## TiNi4Pt3 (space group I4/mmm)
r²SCAN results
N(E$_F$): 0.64 per eV per atom

## perovskite CaPdH3 (space group Pm-3m)
r²SCAN results
N(E$_F$): 0.12 per eV per atom